Calculated properties

When Y2MnRu2 in Immm is calculated with DFT-r2SCAN, the a is 4.208 Å, the b lattice parameter is 5.576 Å, the c-axis lattice parameter is 8.601 Å, the mass density is 7.157 g/cc and the average nearest-neighbor distance is 2.717 Å. We ran CHGNet 0.3.0 (machine-learned potential) on Fe5Co2Pt in R3m (+4.5% equibiaxial strain in (0001), other strain components zero) and found that its energy relative to the unstrained structure is 44.75 meV per atom and its ⟨σ_∥⟩ (tension positive) is 12.96 GPa. When In2TiF6 in C2/m is calculated with PET-OMat-S (machine-learned potential) (remark: without LO-TO splitting), the highest optical phonon frequency at Γ is 559 cm-1. We ran DFT-HSE06 on ordered Hg0.75Cd0.25S in P-43m and found that its computed E_g (direct) is 0.803 eV and its median photon energy of the optical transitions is 4.587 eV. We ran DFT-HSE06 on WN in Pnma and found that its D(E) averaged from about 0.4 eV below to about 0.4 eV above E_F is 0.278 states/eV per atom. When Zn2PbTe4 in I-42m (using the Zn2GeTe4 cell parameters) is calculated with DFT-r2SCAN, the D(E) averaged from about 0.2 eV below to about 0.2 eV above E_F is 0.201 states/eV per atom. When EuPd6Bi in Cmmm is calculated with DFT-r2SCAN, the computed energy band gap is 0.00 eV. When Y2STeH2 in P-3m1 is calculated with DFT-r2SCAN, the electron effective mass m* is 0.32 m_e. We ran DFT-r2SCAN on InGaAl3Sb5 in Cm (+1.6% (001) biaxial strain) (remark: doubtful) and found that its electron effective mass m* is 0.07 m_e. We ran HSE12s on AlO in Imm2 (on the lattice of GaO) and found that its computed energy band gap is 3.31 eV. We ran DFT-r2SCAN on Sc6MnTeSe in P-62m and found that its net spin moment is 0.10 μB/atom. We ran HSE06+D3(BJ) on C10H6I6N2O2 in P-1 and found that its computed E_g (direct) is 2.367 eV and its hole conductivity effective mass (directional harmonic mean) is 2.764 m_e. We ran DFT-PBEsol on Sr3ZrTi2O9 in P-3m1 and found that its elastic stiffness constant C33 is 292.2 GPa, its elastic stiffness constant C44 is 115.5 GPa, its Hill-averaged Poisson ratio is 0.251, its isotropic aggregate V_P is 7.758 km/s, its S-wave velocity of the polycrystalline material is 4.476 km/s and its Debye temperature Θ_D from the average sound velocity is 636.6 K. We ran SCAN on Li2Sn3GeTe6 in C2/m (remark: doubtful: it includes the strain energy of another functional's geometry) and found that its ΔE_f is -0.38 eV per atom. When Zr5TaRu8Ga2 in P2/m (+2.4% biaxial strain in the (100) plane) is calculated with HISS, the computed energy band gap is 0.00 eV. We ran DFT-HSE06 on ZrTa2W8 in C2/m and found that its ΔE_f is 0.00 eV per atom.